Formula, Space group, Case, Functional, Result
A15 Ta₃Au, Pm-3n, -, LDA, electronic DOS in a window of about ±0.2 eV centered on the Fermi energy 1.338 states/eV per atom
HfC₂, P6/mmm, on the lattice of HfB2, LDA, electronic DOS in a window of about ±0.2 eV centered on the Fermi energy 0.293 states/eV per atom; average electron speed at the Fermi level 8.191 10⁵ m/s
cubic Laves phase SrIr₂, -, "+3% biaxial strain in the (001) plane, other dimensions held", GGA-PBEsol, "electronic DOS in a window of about ±0.2 eV centered on the Fermi energy 1.112 states/eV per atom; directionally averaged bare plasma frequency 3.231 eV; ωp (basal plane) 3.129 eV; c-axis Drude plasma frequency 3.425 eV; bulk resistivity × MFP, directional mean 13.68 10⁻¹⁶ Ω m²; bulk resistivity × MFP, basal plane 15.10 10⁻¹⁶ Ω m²"
tetragonal LaC₂, -, -, GGA-PBEsol, "electronic DOS in a window of about ±0.2 eV centered on the Fermi energy 0.335 states/eV per atom; average electron speed at the Fermi level 7.360 10⁵ m/s; directionally averaged bare plasma frequency 5.779 eV; ωp (basal plane) 5.358 eV; c-axis Drude plasma frequency 6.540 eV; bulk resistivity × MFP, directional mean 12.20 10⁻¹⁶ Ω m²"
C15 ZrMo₂, Fd-3m, -1.2% biaxial strain in the (001) plane, RPBE, electronic DOS in a window of about ±0.2 eV centered on the Fermi energy 0.541 states/eV per atom
YAl2, Fd-3m, -, GGA-PBEsol, "electronic DOS in a window of about ±0.2 eV centered on the Fermi energy 0.598 states/eV per atom; directionally averaged bare plasma frequency 3.500 eV; bulk resistivity × MFP, directional mean 17.40 10⁻¹⁶ Ω m²"
rock-salt HfC, Fm-3m, -, GGA-PBE, electronic DOS in a window of about ±0.2 eV centered on the Fermi energy 0.140 states/eV per atom
L12 LiAu₃, -, -, LDA, electronic DOS in a window of about ±0.2 eV centered on the Fermi energy 0.296 states/eV per atom; average electron speed at the Fermi level 7.298 10⁵ m/s
gamma-TiAl, P4/mmm, +3% biaxial strain in the (001) plane, r²SCAN, "electronic DOS in a window of about ±0.2 eV centered on the Fermi energy 0.858 states/eV per atom; average electron speed at the Fermi level 3.923 10⁵ m/s; directionally averaged bare plasma frequency 4.875 eV; ωp (basal plane) 5.082 eV; c-axis Drude plasma frequency 4.432 eV; bulk resistivity × MFP, directional mean 9.052 10⁻¹⁶ Ω m²"
rutile-type OsO₂, -, at 5 GPa, GGA-PBE, electronic DOS in a window of about ±0.2 eV centered on the Fermi energy 0.463 states/eV per atom
NbVN₂, P-6m2, -, GGA-PBEsol, "electronic DOS in a window of about ±0.2 eV centered on the Fermi energy 0.156 states/eV per atom; average electron speed at the Fermi level 2.428 10⁵ m/s; directionally averaged bare plasma frequency 1.610 eV; ωp (basal plane) 1.741 eV; c-axis Drude plasma frequency 1.309 eV; bulk resistivity × MFP, directional mean 51.14 10⁻¹⁶ Ω m²"
L12 YIn₃, -, -, LDA, electronic DOS in a window of about ±0.2 eV centered on the Fermi energy 0.465 states/eV per atom